Relaxed structures from a DFT study of the etch step (*N)2(*NH)Si(OCH3) + HF(g) → (*N)2(*NH)SiF + CH3OH(g) (HF replacing OCH3) on β-Si3N4(0001) with 6.0 NH2 and 6.0 NH per nm²

They can include metastable forms, forms that only their symmetry keeps from distorting, and reference structures, such as a clean host or a free molecule. Many lattices were held, and may come from another functional. Learned potentials proposed many of the starting structures, and made any amorphous part.

A slab (1 C, 1 F, 47 H, 68 N, 1 O and 45 Si atoms), relaxed in r2SCAN+rVV10 with the first 60 atoms held:
163
Lattice="13.1581 0 0 -6.5791 11.3953 0 0 0 25" pbc="T T F"
H 10.907 0.976 6
H 6.859 1.361 6
H 1.971 1.461 6
H 4.328 4.775 6
H 0.28 5.159 6
H 8.55 5.26 6
H -2.251 8.573 6
H 6.859 8.958 6
H 1.971 9.058 6
H 4.546 1.866 6.36
H -0.657 2.727 6.36
H 9.269 3.005 6.359
H -2.033 5.664 6.36
H 5.922 6.525 6.36
H 2.689 6.803 6.359
H 4.546 9.463 6.36
H -0.657 10.323 6.36
H -3.89 10.602 6.359
N 8.772 0 7.197
Si 10.487 0.212 7.197
Si 7.731 1.379 7.197
Si 1.52 2.207 7.197
N -0.203 2.392 7.197
N 4.609 2.426 7.197
N 8.752 2.779 7.197
N 2.193 3.798 7.197
Si 3.908 4.011 7.197
Si 1.152 5.177 7.197
Si 8.099 6.006 7.197
N -1.97 6.225 7.197
N 6.376 6.191 7.197
N 2.173 6.577 7.197
N -4.386 7.597 7.197
Si -2.672 7.809 7.197
Si 7.731 8.975 7.197
Si 1.52 9.804 7.197
N -0.203 9.989 7.197
N 4.609 10.023 7.197
N -4.406 10.375 7.197
N 4.386 0 8.649
N 10.985 1.02 8.649
N 1.97 1.372 8.649
N 6.783 1.406 8.649
Si 5.059 1.591 8.649
Si -1.152 2.42 8.649
Si 9.251 3.586 8.649
N -2.193 3.799 8.649
N 4.406 4.818 8.649
N 0.203 5.205 8.649
N 8.549 5.171 8.649
Si -1.52 5.389 8.649
Si 5.427 6.218 8.649
Si 2.672 7.384 8.649
N 4.386 7.597 8.649
N -2.173 8.617 8.649
N 1.97 8.969 8.649
N 6.782 9.003 8.649
Si 5.059 9.188 8.649
Si -1.152 10.017 8.649
Si -3.908 11.183 8.649
N 8.774 0.003 10.137
Si 10.496 0.2 10.104
Si 7.741 1.391 10.096
Si 1.509 2.211 10.096
N -0.217 2.388 10.097
N 4.62 2.418 10.094
N 8.764 2.791 10.095
N 2.194 3.802 10.128
Si 3.915 4.002 10.102
Si 1.159 5.192 10.101
Si 8.084 6.006 10.099
N -1.96 6.214 10.093
N 6.358 6.184 10.095
N 2.179 6.595 10.096
N 8.77 7.593 10.114
Si -2.669 7.8 10.104
Si 7.735 8.98 10.099
Si 1.507 9.805 10.103
N -0.217 9.991 10.095
N 4.617 10.009 10.095
N -4.401 10.385 10.097
N 1.97 1.386 11.549
N 6.789 8.99 11.546
N 4.387 0.005 11.622
N 10.994 1.001 11.562
N 6.794 1.425 11.554
Si 5.069 1.584 11.55
Si -1.161 2.409 11.56
Si 9.255 3.61 11.551
N -2.185 3.802 11.649
N 4.414 4.795 11.561
N 0.219 5.218 11.556
N 8.531 5.173 11.55
Si -1.502 5.396 11.558
Si 5.419 6.204 11.559
Si 2.666 7.406 11.558
N 4.384 7.592 11.65
N -2.187 8.608 11.553
N 1.959 8.983 11.559
Si 5.078 9.178 11.554
Si -1.173 10.002 11.551
Si -3.908 11.193 11.555
N 4.564 2.444 12.945
N 8.77 2.726 12.933
N 6.424 6.206 12.943
N -2.002 6.265 12.936
N 2.171 6.533 12.942
N -0.158 10.024 12.92
N 4.561 10.043 12.936
N -4.424 10.331 12.928
Si 10.482 0.22 13.023
Si 7.749 1.363 12.983
Si 1.538 2.228 12.982
N -0.154 2.425 12.951
Si 3.9 4.023 13.024
Si 1.143 5.172 13.02
Si 8.126 6.018 13.011
Si -2.685 7.832 13.04
Si 7.723 8.967 13.013
Si 1.525 9.804 13.026
N 8.765 7.607 13.129
N 8.769 0 13.196
N 2.194 3.805 13.176
H 9.535 2.671 13.608
H -0.474 3.146 13.603
H -2.416 5.635 13.625
H 2.932 6.484 13.622
H 6.098 6.902 13.617
H 4.162 9.408 13.628
H 4.22 1.8 13.656
H -0.65 10.368 13.741
H -4.244 10.848 13.783
O 2.042 1.332 14.279
N 10.921 1.126 14.429
N 4.343 4.921 14.427
N 0.145 5.077 14.425
N 8.714 5.211 14.415
N 6.742 8.9 14.431
N 2.069 8.978 14.439
H 11.902 1.355 14.524
N 6.773 1.5 14.47
H 6.284 2.396 14.461
H 5.311 5.184 14.546
N -2.165 8.493 14.533
H 8.43 4.263 14.61
H -0.54 5.805 14.578
H 1.773 8.019 14.559
H 6.093 9.66 14.584
H -1.159 8.488 14.656
H 5.705 0.641 14.824
H -2.496 9.411 14.806
F 4.877 0.06 15.1
H 8.794 5.777 15.249
H 10.546 0.757 15.294
H 7.409 1.493 15.265
H 3.907 4.644 15.295
H 0.631 4.835 15.278
H 7.258 8.679 15.273
H 1.983 9.503 15.299
C 1.932 1.799 15.608
H 2.546 2.695 15.768
H 0.891 2.044 15.864
H 2.288 1.011 16.275

A slab (1 C, 46 H, 68 N, 1 O and 45 Si atoms), relaxed in r2SCAN+rVV10 with the first 60 atoms held:
161
Lattice="13.1581 0 0 -6.5791 11.3953 0 0 0 25" pbc="T T F"
H 10.907 0.976 6
H 6.859 1.361 6
H 1.971 1.461 6
H 4.328 4.775 6
H 0.28 5.159 6
H 8.55 5.26 6
H -2.251 8.573 6
H 6.859 8.958 6
H 1.971 9.058 6
H 4.546 1.866 6.36
H -0.657 2.727 6.36
H 9.269 3.005 6.359
H -2.033 5.664 6.36
H 5.922 6.525 6.36
H 2.689 6.803 6.359
H 4.546 9.463 6.36
H -0.657 10.323 6.36
H -3.89 10.602 6.359
N 8.772 0 7.197
Si 10.487 0.212 7.197
Si 7.731 1.379 7.197
Si 1.52 2.207 7.197
N -0.203 2.392 7.197
N 4.609 2.426 7.197
N 8.752 2.779 7.197
N 2.193 3.798 7.197
Si 3.908 4.011 7.197
Si 1.152 5.177 7.197
Si 8.099 6.006 7.197
N -1.97 6.225 7.197
N 6.376 6.191 7.197
N 2.173 6.577 7.197
N -4.386 7.597 7.197
Si -2.672 7.809 7.197
Si 7.731 8.975 7.197
Si 1.52 9.804 7.197
N -0.203 9.989 7.197
N 4.609 10.023 7.197
N -4.406 10.375 7.197
N 4.386 0 8.649
N 10.985 1.02 8.649
N 1.97 1.372 8.649
N 6.783 1.406 8.649
Si 5.059 1.591 8.649
Si -1.152 2.42 8.649
Si 9.251 3.586 8.649
N -2.193 3.799 8.649
N 4.406 4.818 8.649
N 0.203 5.205 8.649
N 8.549 5.171 8.649
Si -1.52 5.389 8.649
Si 5.427 6.218 8.649
Si 2.672 7.384 8.649
N 4.386 7.597 8.649
N -2.173 8.617 8.649
N 1.97 8.969 8.649
N 6.782 9.003 8.649
Si 5.059 9.188 8.649
Si -1.152 10.017 8.649
Si -3.908 11.183 8.649
N 8.773 0.002 10.133
Si 10.494 0.201 10.102
Si 7.74 1.392 10.101
Si 1.509 2.212 10.095
N -0.217 2.39 10.098
N 4.617 2.417 10.093
N 8.764 2.792 10.096
N 2.193 3.801 10.13
Si 3.914 4.002 10.101
Si 1.158 5.192 10.101
Si 8.085 6.006 10.099
N -1.96 6.214 10.093
N 6.359 6.186 10.094
N 2.179 6.592 10.095
N 8.772 7.594 10.117
Si -2.667 7.8 10.102
Si 7.735 8.979 10.099
Si 1.505 9.807 10.101
N -0.219 9.99 10.094
N 4.616 10.01 10.093
N -4.399 10.385 10.1
N 6.786 8.982 11.542
N 4.389 0.008 11.639
N 10.995 1.002 11.559
N 1.972 1.388 11.551
N 6.796 1.424 11.555
Si 5.078 1.59 11.55
Si -1.163 2.41 11.561
Si 9.247 3.606 11.558
N 4.408 4.803 11.555
N 0.215 5.219 11.555
N 8.533 5.177 11.551
Si -1.506 5.394 11.557
Si 5.419 6.208 11.556
Si 2.665 7.405 11.554
N 4.383 7.594 11.648
N -2.184 8.611 11.553
N 1.953 8.977 11.555
Si 5.075 9.179 11.552
Si -1.169 10.005 11.555
Si -3.907 11.193 11.558
N -2.189 3.802 11.653
N 4.56 2.461 12.933
N 8.751 2.731 12.939
N 6.423 6.207 12.94
N -2.004 6.269 12.934
N 2.169 6.537 12.94
N -0.156 10.025 12.931
N 4.564 10.047 12.934
N -4.444 10.343 12.934
Si 10.477 0.224 13.019
Si 7.726 1.367 13.016
Si 1.539 2.241 12.975
N -0.153 2.426 12.953
Si 3.898 4.036 13.019
Si 1.138 5.18 13.02
Si 8.123 6.017 13.013
Si -2.687 7.834 13.035
Si 7.715 8.965 13.011
Si 1.535 9.81 13.016
N -4.394 7.61 13.139
N 8.772 0.003 13.182
N 2.191 3.816 13.178
H 9.503 2.694 13.628
H -0.478 3.144 13.605
H -2.407 5.641 13.63
H 2.926 6.495 13.623
H 6.087 6.889 13.621
H 4.156 9.413 13.622
H -0.505 10.682 13.628
H 4.237 1.823 13.654
H -4.392 10.917 13.77
O 2.042 1.355 14.297
N 10.918 1.128 14.424
N 6.724 1.307 14.431
N 4.337 4.93 14.427
N 0.14 5.092 14.427
N 8.702 5.207 14.419
N 6.736 8.905 14.429
N 2.087 8.98 14.429
H 11.899 1.344 14.537
N -2.175 8.527 14.523
H -1.19 8.767 14.538
H 6.125 2.108 14.586
H 8.388 4.267 14.612
H 5.314 5.151 14.568
H -0.532 5.834 14.578
H 1.764 8.03 14.561
H 6.072 9.651 14.582
H -2.7 9.341 14.82
H 10.51 0.789 15.286
H 7.243 1.084 15.272
H 3.877 4.662 15.286
H 0.637 4.866 15.28
H 8.775 5.773 15.253
H 7.235 8.662 15.275
H 2.002 9.517 15.283
C 1.803 1.849 15.602
H 0.745 2.104 15.752
H 2.402 2.746 15.802
H 2.078 1.072 16.319
